First-principles data

crystal & symmetry & case & theory & remark & result & expt. \\
\hline
TcTe2O6 & P-421m & - & DFT-HSE06 & - & computed bandgap energy 2.51 eV & - \\
triclinic YPtCrO$_{5}$ & P$\bar{1}$ & - & r2SCAN+U & - & volumetric mass density 7.94 g cm⁻³; signed distance to the hull of all other phases (positive above) 107 meV/atom & - \\
monoclinic AgCuAl$_{2}$S$_{4}$(101) surface & Pc & - & DFT-r2SCAN & - & specific surface energy 0.57 J/m^2 & - \\
orthorhombic LaNiRhAl$_{5}$ & Imm2 & - & DFT-r2SCAN & - & formation enthalpy -0.74 eV per atom & - \\
trigonal B$_{34}$O$_{9}$S$_{28}$ & P3 & - & DFT-HSE06 & - & computed bandgap energy 3.57 eV & - \\
GeS2 & P-3m1 & - & DFT-r2SCAN & - & bulk modulus B 30 GPa & GeS2 (amorphous): bulk modulus = 13.5 GPa \\
monoclinic Ti$_{2}$RuO$_{7}$ & Cm & - & r2SCAN+rVV10 & the magnetic order is undecided & largest atomic magnetic moment 1.01 μB; J$_{s}$ 0.15 T; magnitude of the spin polarization at the Fermi level 64 % & - \\
TlFeO3 & R3m & - & DFT-HSE06 & - & computed direct gap E$_{g}$^dir 2.55 eV & - \\
orthorhombic SrCuIn$_{5}$ & Cmmm & - & DFT-r2SCAN & - & average volume per atom 25.5 Å³/atom & - \\
tetragonal PtGa$_{2}$ & I4$_{1}$/acd & - & DFT-PBEsol & - & magnetization M 0.00 μB/atom & - \\
triclinic (NH$_{4}$)$_{2}$Rb$_{3}$Al$_{4}$TaF$_{22}$ & P1 & - & G0W0 from r2SCAN & - & lowest direct E$_{g}$^QP (G0W0 from r2SCAN) 9.88 eV; energy difference between the lowest direct and fundamental quasiparticle gaps (G₀W₀, r²SCAN starting point) 0.02 eV & - \\
rhombohedral RbBaNiIrO$_{6}$ & R$\bar{3}$m & - & DFT-HSE06 & - & magnetization M 0.00 μB/atom & - \\
rhombohedral Ge$_{3}$Sb$_{4}$ & R$\bar{3}$m & - & r2SCAN+rVV10 & - & volumetric mass density 5.98 g cm⁻³; signed distance to the hull of all other phases (positive above) 38 meV/atom; crystal binding energy relative to isolated atoms 3.30 eV per atom; DOS at the Fermi level 0.13 per eV per atom & - \\
tetragonal BiTi$_{11}$N$_{11}$ & P4/nmm & - & DFT-r2SCAN & - & bulk modulus B 141 GPa & - \\
tetragonal Ba$_{5}$Zr$_{2}$P$_{3}$ & P4/mmm & - & DFT-r2SCAN & - & volumetric mass density 4.20 g cm⁻³; signed distance to the hull of all other phases (positive above) 328 meV/atom; crystal binding energy relative to isolated atoms 3.83 eV per atom; DOS at the Fermi level 0.84 per eV per atom & - \\
trigonal MnFeO$_{2}$(OH) & P$\bar{3}$m1 & - & r2SCAN+U+rVV10 & - & formation enthalpy -1.62 eV per atom & - \\
triclinic Cs$_{12}$P$_{4}$O$_{3}$Se$_{5}$S$_{8}$(11$\bar{1}$) surface & P1 & - & DFT-r2SCAN & - & specific surface energy 0.16 J/m^2 & - \\
Sr3(AsO4)2 & R-3m & - & r2SCAN+rVV10 & - & magnetization M 0.00 μB/atom & - \\
Cr3N2 & I4/mmm & (211) surface & r2SCAN+rVV10 & - & specific surface energy 2.55 J/m^2 & - \\
orthorhombic CsSrI$_{3}$ (cesium strontium iodide) & Pnma & - & diffusion Monte Carlo on cohesion (with LDA's fixed nodes, against r2SCAN) & - & DMC correction to E$_{coh}$ 0.07 eV per atom & - \\
Fe4Co3Ni & Im-3m & - & DFT-r2SCAN & - & volumetric mass density 8.34 g cm⁻³; signed distance to the hull of all other phases (positive above) 43 meV/atom; crystal binding energy relative to isolated atoms 4.84 eV per atom; DOS at the Fermi level 0.77 per eV per atom & - \\
ZrTi2Nb & Pbcm & - & DFT-r2SCAN & the magnetic order is undecided & magnetization M 0.00 μB/atom & - \\
trigonal Cu$_{4}$HfO$_{4}$ & P$\bar{3}$m1 & - & DFT-r2SCAN & - & average volume per atom 13.1 Å³/atom & - \\
Zn3In2N4 & P3m1 & - & DFT-r2SCAN & - & formation enthalpy -0.05 eV per atom & - \\
LiTi2Co2Rh4InSn2 & I4/mmm & double counting: fixed, bands: pbesol, kelvin: 600 & PBEsol+DMFT at 600 K with a fixed double counting & - & magnetic-ion character at the poorer band edge in DMFT, set to 0 if gapless or if a wide band determines the gap 0.00 % & - \\
orthorhombic Ge$_{3}$MoO$_{6}$ & C222$_{1}$ & - & r2SCAN+U & - & formation enthalpy -1.60 eV per atom & - \\
trigonal Cr$_{2}$Mn$_{3}$H$_{5}$ & P$\bar{3}$m1 & - & DFT-r2SCAN & - & largest atomic magnetic moment 2.96 μB; J$_{s}$ 0.00 T; magnitude of the spin polarization at the Fermi level 0.00 % & - \\
trigonal V$_{3}$Mn$_{2}$C$_{4}$(01$\bar{1}$4) surface & P$\bar{3}$m1 & - & DFT-r2SCAN & - & specific surface energy 1.61 J/m^2 & - \\
YTaN & Pmmn & - & DFT-r2SCAN & - & average volume per atom 15.9 Å³/atom & - \\
Cs2TlNiBr3Cl3 & I4/mmm & - & DFT-r2SCAN & - & largest atomic magnetic moment 1.50 μB; J$_{s}$ 0.00 T; energy of the lowest non-ferromagnetic order relative to the ferromagnetic state -87 meV per magnetic atom & - \\
hexagonal InSiPS$_{2}$ & P6$_{3}$/mmc & - & r2SCAN+rVV10 & - & average volume per atom 19.9 Å³/atom & - \\
Co2GeTe5 & Pnnm & - & r2SCAN+rVV10 & - & largest atomic magnetic moment 1.15 μB; J$_{s}$ 0.12 T; magnitude of the spin polarization at the Fermi level 57 %; energy of the lowest non-ferromagnetic order relative to the ferromagnetic state 67 meV per magnetic atom & - \\